Relaxed structures from a DFT study of atomic Cl adsorbed on Al/Co-terminated CoAl(110) precovered with 5.5 P per nm²

They can include metastable forms and reference structures, such as a clean host or a free molecule. Learned potentials proposed many of the starting structures, and made any amorphous part.

A slab (Al32ClCo32P5), relaxed in rev-vdW-DF2 with the first 32 atoms held:
70
Lattice="9.8332 0 0 -3.2777 9.2708 0 0 0 22.5" pbc="T T F"
Al 0 0 6
Co 2.458 0 6
Al 4.917 0 6
Co 7.375 0 6
Co -0.819 2.318 6
Al 1.639 2.318 6
Co 4.097 2.318 6
Al 6.555 2.318 6
Al -1.639 4.635 6
Co 0.819 4.635 6
Al 3.278 4.635 6
Co 5.736 4.635 6
Co -2.458 6.953 6
Al 0 6.953 6
Co 2.458 6.953 6
Al 4.917 6.953 6
Co 0.819 1.159 8.007
Al 3.278 1.159 8.007
Co 5.736 1.159 8.007
Al 8.194 1.159 8.007
Al 0 3.477 8.007
Co 2.458 3.477 8.007
Al 4.917 3.477 8.007
Co 7.375 3.477 8.007
Co -0.819 5.794 8.007
Al 1.639 5.794 8.007
Co 4.097 5.794 8.007
Al 6.555 5.794 8.007
Al -1.639 8.112 8.007
Co 0.819 8.112 8.007
Al 3.278 8.112 8.007
Co 5.736 8.112 8.007
Al 3.272 4.639 9.949
Al 4.919 0.007 9.99
Al 1.628 2.305 10.008
Co 4.103 2.321 10.031
Al 6.55 2.322 10.006
Co 0.817 4.63 10.009
Co 5.735 4.629 10.031
Al 8.189 4.631 9.99
Al 0.011 6.945 9.965
Co -2.458 6.963 10.041
Co 2.463 6.957 10.009
Al 4.925 6.967 10.008
Al -3.273 9.268 10.033
Co -0.829 9.267 10.041
Co 7.373 0.004 10.057
Co 9.01 2.318 10.057
Co 2.459 3.505 11.939
Co -0.831 5.768 11.941
Co 4.071 5.784 11.94
Co 0.84 8.131 11.941
Co 0.819 1.229 12.13
Al 3.277 1.178 12.088
Co 5.715 1.17 12.091
Al 8.172 1.175 12.078
Al -0.001 3.51 12.128
Al 4.868 3.511 12.129
Co 7.358 3.493 12.092
Al 1.617 5.81 12.092
Al 6.537 5.789 12.088
Al -1.541 8.043 12.072
Al 3.246 8.102 12.127
Co 5.67 8.089 12.13
P 1.769 2.544 13.701
P -1.592 4.813 13.723
P 4.746 6.755 13.701
P 1.487 9.168 13.723
P 6.563 2.312 13.78
Cl -2.784 8.922 13.846

A slab (Al32ClCo32P5), relaxed in rev-vdW-DF2 with the first 32 atoms held:
70
Lattice="9.8332 0 0 -3.2777 9.2708 0 0 0 22.5" pbc="T T F"
Al 0 0 6
Co 2.458 0 6
Al 4.917 0 6
Co 7.375 0 6
Co -0.819 2.318 6
Al 1.639 2.318 6
Co 4.097 2.318 6
Al 6.555 2.318 6
Al -1.639 4.635 6
Co 0.819 4.635 6
Al 3.278 4.635 6
Co 5.736 4.635 6
Co -2.458 6.953 6
Al 0 6.953 6
Co 2.458 6.953 6
Al 4.917 6.953 6
Co 0.819 1.159 8.007
Al 3.278 1.159 8.007
Co 5.736 1.159 8.007
Al 8.194 1.159 8.007
Al 0 3.477 8.007
Co 2.458 3.477 8.007
Al 4.917 3.477 8.007
Co 7.375 3.477 8.007
Co -0.819 5.794 8.007
Al 1.639 5.794 8.007
Co 4.097 5.794 8.007
Al 6.555 5.794 8.007
Al -1.639 8.112 8.007
Co 0.819 8.112 8.007
Al 3.278 8.112 8.007
Co 5.736 8.112 8.007
Al 4.92 0.012 10.001
Co 7.368 0.005 10.024
Al 1.642 2.316 9.993
Al 6.551 2.321 10.018
Co 9.007 2.322 10.024
Co 0.816 4.638 10.015
Al 3.275 4.637 9.992
Al 8.184 4.628 10.001
Co -2.453 6.951 10.023
Al 0.002 6.952 9.973
Co 2.454 6.955 10.014
Al 4.92 6.95 9.993
Al -3.268 9.264 9.983
Co -0.816 9.266 10.023
Co 4.113 2.33 10.061
Co 5.73 4.616 10.061
Al 8.287 1.093 12.043
Co 0.855 1.17 11.988
Co 2.425 3.46 11.974
Co -0.819 5.787 11.961
Co 4.101 5.83 11.974
Co 0.826 8.114 11.96
Co 5.738 8.074 11.988
Al 3.296 1.151 12.097
Co 5.787 1.194 12.11
Co 7.358 3.415 12.11
Al -0.008 3.482 12.095
Al 1.644 5.79 12.122
Al 6.569 5.779 12.097
Al -1.635 8.109 12.132
Al 3.27 8.117 12.095
Al 4.828 3.539 12.358
P 1.644 2.321 13.661
P -1.565 4.749 13.708
P 4.916 6.946 13.661
P 1.555 9.162 13.708
P 6.694 2.218 13.845
Cl 4.917 3.469 14.777

A slab (Al32ClCo32P5), relaxed in rev-vdW-DF2 with the first 32 atoms held:
70
Lattice="9.8332 0 0 -3.2777 9.2708 0 0 0 22.5" pbc="T T F"
Al 0 0 6
Co 2.458 0 6
Al 4.917 0 6
Co 7.375 0 6
Co -0.819 2.318 6
Al 1.639 2.318 6
Co 4.097 2.318 6
Al 6.555 2.318 6
Al -1.639 4.635 6
Co 0.819 4.635 6
Al 3.278 4.635 6
Co 5.736 4.635 6
Co -2.458 6.953 6
Al 0 6.953 6
Co 2.458 6.953 6
Al 4.917 6.953 6
Co 0.819 1.159 8.007
Al 3.278 1.159 8.007
Co 5.736 1.159 8.007
Al 8.194 1.159 8.007
Al 0 3.477 8.007
Co 2.458 3.477 8.007
Al 4.917 3.477 8.007
Co 7.375 3.477 8.007
Co -0.819 5.794 8.007
Al 1.639 5.794 8.007
Co 4.097 5.794 8.007
Al 6.555 5.794 8.007
Al -1.639 8.112 8.007
Co 0.819 8.112 8.007
Al 3.278 8.112 8.007
Co 5.736 8.112 8.007
Co 2.452 0.004 10.009
Al 4.915 0.001 9.993
Co 7.364 0.004 10.036
Al 9.83 0.002 9.952
Al 1.649 2.331 10.007
Al 6.565 2.311 9.995
Co 9.006 2.326 10.036
Al -1.64 4.637 9.993
Co 0.828 4.63 10.033
Al 3.282 4.632 10.029
Co 2.467 6.947 10.032
Al 4.908 6.94 10.007
Al -0.006 6.957 9.968
Co 7.369 6.958 10.008
Co 4.106 2.318 10.059
Co 5.739 4.627 10.059
Co 0.812 1.148 11.939
Co 5.743 8.123 11.94
Co -0.84 5.795 11.953
Co 0.812 8.131 11.952
Al 3.251 1.132 12.104
Al 8.239 1.127 12.113
Co 5.731 1.159 12.083
Al 4.957 3.449 12.061
Al -0.012 3.494 12.117
Co 2.412 3.457 12.129
Co 7.375 3.481 12.084
Al 1.571 5.842 12.061
Co 4.102 5.844 12.13
Al 6.572 5.829 12.103
Al -1.637 8.111 12.1
Al 3.257 8.119 12.116
P 1.428 2.15 13.704
P -1.573 4.781 13.722
P 5.004 7.209 13.704
P 1.523 9.161 13.722
P 6.646 2.253 13.768
Cl 3.726 4.319 13.87

A slab (Al32ClCo32P5), relaxed in rev-vdW-DF2 with the first 32 atoms held:
70
Lattice="9.8332 0 0 -3.2777 9.2708 0 0 0 22.5" pbc="T T F"
Al 0 0 6
Co 2.458 0 6
Al 4.917 0 6
Co 7.375 0 6
Co -0.819 2.318 6
Al 1.639 2.318 6
Co 4.097 2.318 6
Al 6.555 2.318 6
Al -1.639 4.635 6
Co 0.819 4.635 6
Al 3.278 4.635 6
Co 5.736 4.635 6
Co -2.458 6.953 6
Al 0 6.953 6
Co 2.458 6.953 6
Al 4.917 6.953 6
Co 0.819 1.159 8.007
Al 3.278 1.159 8.007
Co 5.736 1.159 8.007
Al 8.194 1.159 8.007
Al 0 3.477 8.007
Co 2.458 3.477 8.007
Al 4.917 3.477 8.007
Co 7.375 3.477 8.007
Co -0.819 5.794 8.007
Al 1.639 5.794 8.007
Co 4.097 5.794 8.007
Al 6.555 5.794 8.007
Al -1.639 8.112 8.007
Co 0.819 8.112 8.007
Al 3.278 8.112 8.007
Co 5.736 8.112 8.007
Co 7.368 0.015 10.043
Al 9.831 0.001 9.987
Al 1.637 2.323 9.999
Co 4.113 2.313 10.036
Al 6.555 2.318 10.008
Co 8.997 2.318 10.043
Al -1.632 4.638 9.992
Al 3.275 4.637 9.992
Co 5.745 4.622 10.036
Co 0.833 4.653 10.039
Co 2.446 6.934 10.04
Co -2.458 6.96 10.015
Al 0.002 6.951 9.96
Al 4.91 6.952 9.998
Co -0.826 9.268 10.015
Al 1.638 9.262 9.992
Co -0.791 5.814 11.944
Co 0.811 8.077 11.944
Co 0.831 1.176 11.995
Co 2.447 3.475 11.989
Co 4.095 5.805 11.987
Co 5.724 8.094 11.996
Al 3.278 1.139 12.078
Co 5.734 1.16 12.078
Al 0.005 3.5 12.076
Al 4.867 3.511 12.143
Co 7.372 3.477 12.08
Al 6.575 5.801 12.077
Al -1.645 8.117 12.128
Al 3.258 8.099 12.078
Al 8.243 1.125 12.153
Al 1.65 5.788 12.735
P 1.656 2.322 13.653
P -1.54 4.787 13.688
P 4.917 6.933 13.652
P 1.529 9.13 13.687
P 6.567 2.308 13.768
Cl 1.639 5.793 14.918

A slab (Al32ClCo32P5), relaxed in rev-vdW-DF2 with the first 32 atoms held:
70
Lattice="9.8332 0 0 -3.2777 9.2708 0 0 0 22.5" pbc="T T F"
Al 0 0 6
Co 2.458 0 6
Al 4.917 0 6
Co 7.375 0 6
Co -0.819 2.318 6
Al 1.639 2.318 6
Co 4.097 2.318 6
Al 6.555 2.318 6
Al -1.639 4.635 6
Co 0.819 4.635 6
Al 3.278 4.635 6
Co 5.736 4.635 6
Co -2.458 6.953 6
Al 0 6.953 6
Co 2.458 6.953 6
Al 4.917 6.953 6
Co 0.819 1.159 8.007
Al 3.278 1.159 8.007
Co 5.736 1.159 8.007
Al 8.194 1.159 8.007
Al 0 3.477 8.007
Co 2.458 3.477 8.007
Al 4.917 3.477 8.007
Co 7.375 3.477 8.007
Co -0.819 5.794 8.007
Al 1.639 5.794 8.007
Co 4.097 5.794 8.007
Al 6.555 5.794 8.007
Al -1.639 8.112 8.007
Co 0.819 8.112 8.007
Al 3.278 8.112 8.007
Co 5.736 8.112 8.007
Al 0.004 0.01 9.996
Co 7.374 0.008 10.05
Al 1.638 2.318 10.003
Co 4.113 2.312 10.039
Al 6.556 2.317 10.01
Co 8.999 2.321 10.04
Al -1.634 4.636 9.994
Co 0.824 4.639 10.015
Al 3.274 4.625 9.997
Co 2.463 6.943 10.025
Al 0.001 6.953 9.965
Al 4.917 6.953 9.992
Co 7.37 6.962 10.029
Co -0.821 9.267 10.015
Al 1.638 9.268 9.995
Co 5.738 4.628 10.054
Co 0.843 1.198 12.003
Co 2.432 3.437 12.005
Co -0.802 5.805 11.954
Co 4.104 5.806 11.999
Co 0.814 8.1 11.957
Co 5.724 8.105 11.996
Al 3.276 1.14 12.096
Al 8.251 1.132 12.147
Co 5.741 1.158 12.089
Al 0 3.497 12.107
Al 4.859 3.499 12.137
Co 7.376 3.465 12.085
Al 1.644 5.777 12.121
Al 6.603 5.783 12.079
Al -1.638 8.127 12.113
Al 3.243 8.115 12.077
P 4.957 6.928 13.564
P 1.648 2.308 13.696
P -1.564 4.787 13.71
P 1.527 9.145 13.709
P 6.546 2.326 13.777
Cl 4.782 7.057 15.621
